{"formula": "orthorhombic CdHg4Zn3Te8", "sg": "#35", "case": "neutral Hg_i center, 32-atom supercell, elemental reference states", "xc": "r²SCAN", "remark": "doubtful", "ΔE_f [eV]": 1.53}
{"formula": "orthorhombic Mn2Fe2Co", "sg": "#69", "case": "(0 1 0) face, film thickness 5.9 Å", "xc": "SOGGA", "remark": "doubtful", "work function [eV]": 4.77}
{"formula": "monoclinic PtAuAg2", "sg": "#12", "case": "(0 1 0) face, film thickness 7.1 Å", "xc": "r²SCAN", "average nearest-neighbor distance [angstrom]": 2.761, "slab thickness d between the centres of the outermost atoms [angstrom]": 5.780, "smallest interatomic separation [angstrom]": 2.603}
{"formula": "tetragonal W3B2", "sg": "#127", "case": "(1 0 1) face, film thickness 8.4 Å", "xc": "HSE", "remark": "doubtful: it includes the strain energy of another functional's geometry", "specific surface energy [J/m^2]": 3.62}
{"formula": "trigonal Ba3SrNb2O9", "sg": "#164", "case": "Sc_Ba center (12-fold site), 1 out of 9", "xc": "HSE", "remark": "doubtful: it includes the strain energy of another functional's geometry", "substitution energy E_sub [eV]": 2.76}
{"formula": "hexagonal TaCrAlC", "sg": "#186", "case": "(10-10) face, film thickness 5.1 Å", "xc": "HSE", "mean density of states in a window of roughly ±0.2 eV centred on E_F [states/eV per atom]": 0.302, "highest spin magnetic moment among all atomic sites [μ_B]": 2.842}
{"formula": "monoclinic In4P2AsSb", "sg": "#8", "case": "Se_As center (site 2 of 2), 1 out of 4", "xc": "HSE", "theoretical highest occupied to lowest unoccupied eigenvalue gap [eV]": 0.000}
{"formula": "tetragonal CuAl4", "sg": "#139", "case": "Ge_Al center (next to 12 Al), 1 out of 20", "xc": "GGA-PBEsol", "mean density of states in a window of roughly ±0.4 eV centred on E_F [states/eV per atom]": 0.333}
{"formula": "hexagonal Y3Rh9Sn3Si2", "sg": "#189", "case": "neutral V_Rh center (12-fold site), periodic cell with 34 atoms", "xc": "GGA-PBEsol", "mean density of states in a window of roughly ±0.4 eV centred on E_F [states/eV per atom]": 0.338}
{"formula": "monoclinic Ba2V2Ni2AsP3", "sg": "#5", "xc": "PBEsol+DMFT", "largest paramagnetic-state d-shell local moment at long times [μ_B]": 0.853, "maximum equal-time d-shell moment [μ_B]": 2.036, "quasiparticle mass enhancement factor m*/m_b": 1.796}
{"formula": "trigonal La2PdAl6", "sg": "#164", "case": "(10-10) face, film thickness 10.5 Å", "xc": "HISS", "work function [eV]": 3.03}
{"formula": "orthorhombic Sc2BiSbO8", "sg": "#71", "xc": "MACE-MPA-0 (machine-learned potential)", "S-wave velocity of the polycrystalline material [km s⁻¹]": 3.650, "elastic-constant Debye temperature T_D [K]": 517.8}
{"formula": "tetragonal Ti3IrRh2", "sg": "#123", "xc": "v2-sregTM", "mean density of states in a window of roughly ±0.4 eV centred on E_F [states/eV per atom]": 1.023}
{"formula": "triclinic Pb3SSe2", "sg": "#2", "case": "P_Se center (site 1 of 2), 1 out of 8", "xc": "r²SCAN", "remark": "doubtful", "substitution energy E_sub [eV]": 1.84}
{"formula": "tetragonal CaZr4Zn5", "sg": "#123", "case": "(1 0 1) face, film thickness 9.9 Å", "xc": "HSEsol", "remark": "doubtful: it includes the strain energy of another functional's geometry", "specific surface energy [J/m^2]": 1.81}
{"formula": "orthorhombic SrPb3Sb2O", "sg": "#44", "xc": "SevenNet-0 (machine-learned potential)", "remark": "doubtful: it relaxed to a cell whose proportions differ from the given one's by over 8%", "enthalpy of formation [eV/atom]": -0.63}
{"formula": "cubic Li2CdSb", "sg": "#225", "case": "(1 1 0) face, film thickness 4.7 Å", "xc": "r²SCAN", "work function [eV]": 3.57}
{"formula": "orthorhombic ordered AlAs0.5Sb0.5", "sg": "#26", "xc": "PET-MAD-S 1.6 (machine-learned potential)", "Hill shear modulus [GPa]": 32.90, "E_VRH [GPa]": 83.24, "VRH Poisson's ratio": 0.265, "empirically predicted hardness H_V [GPa]": 4.967, "longitudinal sound velocity v_l (polycrystalline) [km s⁻¹]": 5.084, "S-wave velocity of the polycrystalline material [km s⁻¹]": 2.874}
{"formula": "Ba2LaRuO6", "sg": "P-1", "case": "Ge substituting for O (site 2 of 3), 1 in 18", "xc": "HSE", "remark": "not the ground state; doubtful", "theoretical maximum bandgap in the neighbourhood of the Fermi energy [eV]": 1.238}
{"formula": "rhombohedral RuTlF6", "sg": "#166", "case": "(11-20) face, film thickness 3.8 Å", "xc": "optPBE-vdW", "EA [eV]": 6.69}
{"formula": "monoclinic Ag2TeS2Se", "sg": "#9", "case": "neutral V_Ag center (next to 3 S and 1 Se), 48-atom supercell, elemental reference states", "xc": "HSE", "remark": "doubtful: it includes the strain energy of another functional's geometry", "ΔE_f [eV]": 1.62}
{"formula": "monoclinic PdTe5", "sg": "#10", "xc": "GGA-PBEsol", "mean density of states in a window of roughly ±0.2 eV centred on E_F [states/eV per atom]": 0.437}
{"formula": "trigonal Y2ZrZn3", "sg": "#164", "case": "neutral Zr_Zn center (8-fold site), 36-atom supercell, elemental reference states", "xc": "HSE", "remark": "doubtful: it includes the strain energy of another functional's geometry", "ΔE_f [eV]": 1.93}
{"formula": "tetragonal tantalum dioxide", "sg": "#88", "xc": "SevenNet-0 (machine-learned potential)", "enthalpy of formation [eV/atom]": -2.64}
{"formula": "monoclinic Ca3Hf2SnN6", "sg": "#12", "xc": "LAK", "theoretical VBM–CBM gap [eV]": 1.83}
{"formula": "monoclinic barium indate", "sg": "#12", "case": "(0 0 1) face, film thickness 11.9 Å", "xc": "r²SCAN", "EA [eV]": 3.24}
{"formula": "tetragonal WRh2", "sg": "#141", "case": "(0 0 1) face, film thickness 5.7 Å", "xc": "HSE", "mean density of states in a window of roughly ±0.2 eV centred on E_F [states/eV per atom]": 0.640}
{"formula": "monoclinic MgCd2Zn2S5", "sg": "#8", "case": "(0 1 0) face, film thickness 5.9 Å", "xc": "r²SCAN", "theoretical direct gap E_g,dir [eV]": 2.723}
{"formula": "LaAg2Zn", "case": "(11-20)-oriented film, approximately 11 Å thick, indexed in the ordered unit cell, with Au on the outermost Ag sites", "xc": "r²SCAN", "work function [eV]": 3.56}
{"formula": "monoclinic Sn3GeSi2", "sg": "#8", "case": "As_Sn center (site 2 of 6), 1 out of 18", "xc": "HSE", "theoretical maximum bandgap in the neighbourhood of the Fermi energy [eV]": 0.245, "theoretical highest occupied to lowest unoccupied eigenvalue gap [eV]": 0.000}
{"formula": "ZnIn2GeN4", "sg": "I-42m", "case": "(100) surface, 4.8 Å film", "xc": "r²SCAN", "average nearest-neighbor distance [angstrom]": 1.889, "slab thickness d between the centres of the outermost atoms [angstrom]": 4.363, "smallest interatomic separation [angstrom]": 1.809}
{"formula": "trigonal TaNbN", "sg": "#164", "case": "neutral H_i center, periodic cell with 24 atoms", "xc": "HSE", "mean density of states in a window of roughly ±0.4 eV centred on E_F [states/eV per atom]": 0.349}